Calculated properties

* YRhSi (P-62m): r2SCAN shear elastic modulus 71 GPa, Young's modulus 181 GPa
* Ca2CoOsO6 (R-3): r2SCAN+rVV10 E_form -2.13 eV/atom
* NaCr₅S₈ (P2/m): r2SCAN largest atom-resolved magnetic moment 2.75 Bohr magnetons, magnetization 0.41 T, energy change from FM to the most stable non-FM ordering -12.9 meV per magnetic atom
* NaCaBiI₆ (P312): vdW-DF-cx density 4.66 g/cm^3
* Ba₃Mn₄Rh₂As₆ (I4/mmm), double counting: fixed, kelvin: 600: PBEsol+DMFT at 600 K with a fixed double counting share of the density of states projected onto magnetic ions at the poorer gap edge in dynamical mean-field theory (0 if there is no gap or a wide band sets it) 0.0 %
* Li₂CuO₂ (Immm): PBEsol frontier d-band width 1.12 eV, maximum hopping amplitude t_max of the frontier d bands 0.080 eV, dimensionality of the strong-hopping network 3, frontier d-level spread 0.00 eV
* RbOH·H2O (Cmc21): AFQMC on cohesion (against r2SCAN) AFQMC correction to the cohesive energy 0.01 eV/atom
* HgPtS₂ (P2₁/c): r2SCAN shear elastic modulus 23 GPa, Young's modulus 61 GPa
* V₃RuP₄ (Pmna): r2SCAN magnetization M 0.00 μ_B/atom
* Rb2HfF6 (P-3m1): r2SCAN density 4.99 g/cm^3, signed distance to the hull of all other phases (positive above) -20 meV per atom, cohesive energy Ec 5.16 eV/atom
* BaV₂H₆ (Fd-3m): a study of an altermagnet's splitting in HSE06 (with r2SCAN's k-mesh correction) HSE06 mean altermagnetic band splitting 0.131 eV
* Y2MgAl3 (R-3m): PBEsol magnetization M 0.00 μ_B/atom
* TlLuZrS6 (Pmmm): r2SCAN+rVV10 density 5.44 g/cm^3, signed distance to the hull of all other phases (positive above) 42 meV per atom, cohesive energy Ec 4.84 eV/atom
* Li₃SbTe₃ (P31m): r2SCAN+rVV10 E_form -0.54 eV/atom
* Ca₂CoO₃ (Fddd): r2SCAN+U E_form -2.55 eV/atom
* LaFeO₄ (Cmc2₁): PBE magnetization M 0.00 μ_B/atom
* EuVN₂ (R-3m): PBE atomic volume 11.6 Å^3/atom
* Tl2Hg3Se4 (C2/c): r2SCAN E_form -0.34 eV/atom
* FrFeF6 (R-3): r2SCAN+U average potential for lithium uptake down to 1.5 V 3.87 V, Li storage capacity down to 1.5 V 341 mAh/g, volume expansion on discharge to 1.5 V vs. Li metal 8 %
* ThMn12B6 (C2/m): r2SCAN (remark: the magnetic order is undecided) largest atom-resolved magnetic moment 2.88 Bohr magnetons, magnetization 0.00 T, magnitude of the spin polarisation P at the Fermi energy 0.0 %, energy change from FM to the most stable non-FM ordering -114 meV per magnetic atom
* Tm₅Al₃ (I4/mcm): r2SCAN atomic volume 24.7 Å^3/atom
* Ca₃Al₂Te₂O₁₂ (P1): HSE06 computed smallest valence-to-conduction band separation at the same k-point 4.21 eV
* Sc₂NiGe (P2₁/m): PBE atomic volume 18.1 Å^3/atom
* Hg₂VF₆ (Imma): r2SCAN+U E_form -2.23 eV/atom
* Co₂NiPt (I-4): r2SCAN atomic volume 12.0 Å^3/atom
* Ba₂Ca₂P₂Te (R-3m): HSE06 computed smallest valence-to-conduction band separation at the same k-point 2.29 eV
* CdSiO₃ (R-3): r2SCAN B0 196 GPa
* InNbF₆ (R-3): r2SCAN+U E_form -3.02 eV/atom
* Cs2GeI2Br4 (Cmmm): HSEsol E_form -1.12 eV/atom
* LiTlSe₂ (P-4m2): r2SCAN E_form -0.74 eV/atom
* (PH3I2)(PI2Cl) (P1): r2SCAN+D4 E_form -0.16 eV/atom
* ordered K₀.₅Na₀.₅GaH₃ (P-31c): r2SCAN atomic volume 16.4 Å^3/atom